Simulation summary

| Crystal | Space group | System | Theory | Remark | Result |
|---|---|---|---|---|---|
| beta-Si3N4 | P63/m | P on Si's site next to a vacancy of N, on the N site with 3 Si neighbours at a mean 1.74 Å, net spin 1 μB at charge -1 and 0 μB at charge -2 | HSE | one charge is never the lowest (negative U); other motions may carry the capture; the carrier changes its orbital on the way; such barriers missed their lab check, and real ones can be far lower | nonradiative hole capture barrier in the Marcus approximation, charge state -2 before capture 1.53 eV |
| h-BN | P63/mmc | Al on B's site next to B on N's site, at the measured lattice, charge +3, spin 1/2, about Cs symmetry, nucleus: N with 3 B at 1.43 to 1.49 Å, 3.17 Å from the atom with the most spin, mean of 2 alike | HSE | - | spin-up minus spin-down p occupation in the atom's PAW sphere 0.016 electrons |
| borosilicate glass (BSG) with 4 B atoms per 15 Si atoms (Si₃₀B₈O₇₂ cell) | - | reaction Si-O + NH3 → Si-NH2 + H-O of one molecule with one Si-O bond, scission of a representative 1.61 Å bond, with 4 O around the attacked silicon and 2 Si subtending 148° at the leaving oxygen | rev-vdW-DF2 on r2SCAN+rVV10 geometries | not checked against measurements; the glass is a bond-switching model | E(pre-reaction complex) − E(empty glass) − E(free molecule) -0.43 eV |
| clean Ir(111) surface | - | surface Ir atom (bonded to H and 9 Ir, and to Si of the adsorbate; 0.1 Å above the adsorbate-free surface's top heavy atom; one of 2 alike) beside reacted SiH2(NEt2)2 (split into C8H20N2Si (on Ir) and 2 × H (on Ir)), at a coverage of 0.63/nm² | r2SCAN+rVV10 | other products may be lower | d(Ir–H) 1.82 Å; shortest Ir-Ir bond distance 2.72 Å; d_max(Ir–Ir) 2.81 Å; bond length between surface Ir and adsorbate Si 2.31 Å |
| otherwise H-covered Ge(110) | - | band of the scissor of BH2 bonded to two Ge (one mode per cell) at the reacting site after the step B2H6(g) → BH3* + BH3(g) (at two bonded surface atoms (bare Ge and bare Ge)), 1.4 nm² cell | GGA-PBEsol | the product may have lower forms | ν̃_harm 1005 cm-1 |
| initially bare 4H-SiC(11-20), after adsorbing 7.5 HF per nm² | - | removal of one surface atom as SiF4(g), 1.07 nm² cell | RPBE//r2SCAN+rVV10 | not checked against measurements; an upper bound | removal energy of the most easily removed site found, with surface species providing any ligands 8.21 eV |
| MoO₂F₂(ads) → MoOF₂(ads) + O(ads) on Mo(110) at a Si precoverage of 10.7 nm⁻² | - | 1.12 nm² of surface per periodic cell | rev-vdW-DF2 | the barrier may be too high, as the path starts above the reactants' lowest state | Mo–O distance in the transition state, breaking bond 2.70 Å; imaginary frequency of the transition state (magnitude, rigid slab) 44 cm-1; Bader charge on the adsorbate in the transition state (net) -2.20 e; ZPE correction to the forward barrier -0.04 eV |
| Al single adatom on one-layer WSe₂, 1.5% biaxial stretch | - | - | HSE06//r2SCAN+rVV10 | the same calculation in r2SCAN+rVV10 missed its lab check on barriers; the program warned about an electronic state; may depend on the cell and k-mesh | activation energy for adatom hopping along the easiest direction 0.227 eV |
| monoclinic (P21/c) HfO2 with Mg on 3.12% of the cation sites and Mo on 3.12% of the cation sites | - | stress-free, one quasi-random Hf30MgMoO64 cell | HSE | - | tr(ε^S)/3 (static, relative) 17.8; minimum principal value of the static relative permittivity tensor at fixed strain 14.6; median principal value of the static relative permittivity tensor, constant strain 18.4; highest principal component of the static clamped-strain permittivity 20.3 |
| orthorhombic CaNiIn₄ | Cmcm | - | r²SCAN | not checked against measurements | Sharvin conductance per unit area through the (111) plane 0.520 ×10¹⁵ S/m²; ⟨G/A⟩ in the ballistic limit, averaged over all plane normals 0.467 ×10¹⁵ S/m² |
| surface-hydroxylated m-ZrO₂(1̄11) (4.5 OH_br/nm²) | - | O atom (in C11H19O2; bonded to C, and to Zr of the surface; accepting an H bond from O; one of 2 alike) of reacted 2,2,6,6-tetramethyl-3,5-heptanedione (enol) (split into C11H19O2 (on Zr) and H (on O)), at a coverage of 0.56/nm² | r2SCAN+rVV10 | other products may be lower | d(O–C) 1.29 Å; adsorbate–surface O–Zr bond length 2.24 Å; d(H···A) of the H-bond accepted from O 1.61 Å; vertical offset Δz from the highest non-H atom of the pre-adsorption surface 0.9 Å |
| single interstitial Ag atom in a-Ru₅₀Ti₅₀ | - | initially placed in the largest voids and relaxed, averaged over sites | PBEsol on r2SCAN geometries | not checked against measurements; a learned potential made the glass; the glass settled further at some sites | E_sol (ref. bulk Ag) 1.06 eV |